DFT results

At the r2SCAN+rVV10 level, a free-standing (011) slab of polar orthorhombic (Pca21) ZrO2 with 8 cation layers (P ∥ c, 5 H2O(ads) per face, 38 Å² cell) (remark: this method missed its lab check; includes the effect of the field from its faces' net charge; the bare film is only metastable) shows a binding energy per adsorbed H2O relative to the pristine film (negative for favorable binding) of -1.221 eV.
According to one-shot HSE06 on r2SCAN+rVV10 orbitals and geometries, a free-standing (101) slab of polar orthorhombic (Pca21) HfO2 with 8 cation layers (polar axis ∥ c, 3 O_ads (peroxide)/36 Å² on each face) (remark: not checked against measurements; includes the effect of the field from its faces' net charge; the bare film is only metastable) has a ΔE per O added as peroxide (from bare film + O2, ΔE < 0 favourable) of 0.432 eV.
According to r2SCAN+rVV10, a T-phase (P42/nmc) Hf0.5Zr0.5O2 (110) film with 6 layers of metal ions and vacuum on both sides (indexed using lattice parameters 3.6, 3.6 and 5.2 Å, alternating planes of hafnium and zirconium, uptake of 4 H2O per 26 Å² cell on each face) (remark: this method missed its lab check; the bare film is only metastable) has a binding energy per adsorbed H2O relative to the pristine film (negative for favorable binding) of -1.378 eV.